HSE06 gives CaCuCoF₇ (space group C2/c, no. 15) a computed smallest direct gap of 3.00 eV, a mass density of 3.61 g cm⁻³ and a formation energy ΔE_cp relative to the most competing phases of 65 meV/atom.
r2SCAN gives ZrFe₄P₂ (space group P4₂/mnm, no. 136) a self-consistent anisotropy field B_a at the r2SCAN level of 2.3 T, a self-consistent magnetic hardness factor κ at the r2SCAN level of 0.97, an upper bound on the magnetic energy product calculated self-consistently with r²SCAN of 297 kJ/m³ and a magnetization μ_0M (r2SCAN) of 1.22 T.
r2SCAN gives Hf₂IrAuGe₂ (space group P2₁/m, no. 11) a ΔH_f of -0.7 eV per atom.
r2SCAN gives RbLi(NO₃)₂ (space group P4̄m2, no. 115) a mass density of 1.61 g cm⁻³, a formation energy ΔE_cp relative to the most competing phases of 72 meV/atom and an energy of cohesion of 3.86 eV per atom.
r2SCAN gives TiRuO₄ (space group P2/c, no. 13) a mean atomic volume of 12 Å³ per atom.
HSE06 gives Tm₃ScS₆ (space group C2/m, no. 12) (remark: 4f levels left out) a computed VBM–CBM gap of 2.4 eV.
r2SCAN gives BaSrBiF7 (space group P212121) (no spin) a ΔH_f of -3.6 eV per atom.
HSE06 gives BeSi2O5 (space group P-1) a computed smallest direct gap of 7.74 eV.
r2SCAN+U gives NaV4O8 (space group P-1) (remark: the magnetic order is undecided) a net magnetization of 0.4 μ_B/atom.
r2SCAN+rVV10 gives TiGeNbTe4 (space group P-1) a ΔH_f of -0.6 eV per atom.
r2SCAN predicts that AgCu₂O₄ (space group I4₁/a, no. 88) has a mean atomic volume of 11 Å³ per atom.
r2SCAN with spin-orbit coupling in second variation gives anti-PbO-type cobalt(II) selenide a r2SCAN m_orb at the site with the largest local moment of 0.092 μ_B.
r2SCAN+DMFT at 600 K with a fixed double counting, paramagnetic predicts that FePt2Cu (space group P4/mmm) (double counting: fixed, bands: r2scan, kelvin: 600) has a DMFT spectral gap in the paramagnetic state of 0.0 eV, a DMFT long-time local moment along one axis in the paramagnetic state, maximum over sites of 2.78 μ_B and a maximum DMFT instantaneous local moment √⟨m_z²⟩ of 2.95 μ_B.
r2SCAN predicts that CuGaMoO₅ (space group P4/nmm, no. 129) has a net magnetization of 0.0 μ_B/atom.
r2SCAN predicts that CuBS2 (space group P-42m) has a ΔH_f of -0.3 eV per atom.
r2SCAN+rVV10 gives GeMo₂O₇ (space group C2/c, no. 15) a ΔH_f of -2.0 eV per atom.
r2SCAN+U predicts that Fe7(BF4)F20 (space group P1) has a mean atomic volume of 13 Å³ per atom.
r2SCAN predicts that TlNdVN3 (space group P4/nmm) (no spin) has a mass density of 7.67 g cm⁻³ and a density of states at the Fermi energy of 0.094 per eV per atom.
r2SCAN+U predicts that Mg₂FeO₂(BO₃) ludwigite has a modulus of rigidity of 89 GPa and a modulus of elasticity of 228 GPa.
r2SCAN predicts that a BaV₄O₆(100) slab (space group P4/mmm, no. 123) has a surface energy per unit area of 1.2 J m⁻².
r2SCAN+U gives CaFe₂O₃ (space group Pmmn, no. 59) a compression modulus of 81 GPa.
r2SCANh predicts that Li₂SnS₃ (space group C2/c, no. 15) has a hydrolysis energy (forming H₂S) of -0.02 eV per H₂O.
r2SCAN+rVV10 predicts that BaY₂Te₄ (space group C2/m, no. 12) has a modulus of rigidity of 18 GPa and a modulus of elasticity of 45 GPa.
r2SCAN predicts that Cs₇(CN)Br₆ (space group Cm, no. 8) has a ΔH_f of -1.7 eV per atom.